| formula | system | theory | remark | energy of the transition state less that on the clean surface, both relative to the gas [eV] |
|---|---|---|---|---|
| H2* dissociation to 2 H* on Cp/Ir(111) at 2.5 Cp/nm² | cell cross-section 1.61 nm^2 | rev-vdW-DF2 | this method missed its lab check on clean surfaces' barriers; the saddle is mainly another motion than the bond's breaking; the clean surface's cell may differ in width; the clean surface's value is doubtful | 0.09 |
| reaction Rh(C2H4)2(acac)* → Rh(CH3C(O)CHC(CH2)O)(C2H4)2* + H* on Rh(111) precovered with 10.2 O per nm² | 1.57 nm² cell, acac: acetylacetonate | r2SCAN+rVV10//rev-vdW-DF2 | the same calculation in rev-vdW-DF2 missed its lab check on clean surfaces' barriers; the energy of spin polarization is rev-vdW-DF2's; the slab's lower magnetic state isn't used; it binds differently on the clean surface | 2.04 |
| step BH3* → BH2* + H* on hfac-precovered Ru(0001) (1.3 hfac/nm²) | 1.59 nm² cell, hfac: hexafluoroacetylacetonate | optB88-vdW//rev-vdW-DF2 | the same calculation in rev-vdW-DF2 missed its lab check on clean surfaces' barriers; the clean surface's cell may differ in width | -0.07 |
| the reaction MoCp(CO)2(NO)* → Mo(CO)2(NO)* + (Cp)* on Mo(110) precovered with 6.8 O per nm² | 1.75 nm² cell | rev-vdW-DF2 | this method missed its lab check on clean surfaces' barriers; DFT didn't follow the whole path; the saddle is mainly another motion than the bond's breaking; the clean surface's value is doubtful | 1.44 |